Calculated properties

Task: estimate the DFT-r2SCAN result for a (010)-oriented Fe5 Ni3 Pd1 Pt1 surface (space group Amm2, #38) (thickness t = 5.4 Å) (remark: doubtful: it includes the strain energy of another functional's geometry).
Answer: surface energy 2.3 J/m2

Q: What does rev-vdW-DF2 give for W substituting for Bi in PtBiSe (space group P213) (1 in 8)?
A: The density of states within about 0.4 eV of the Fermi level is 0.446 states/eV per atom.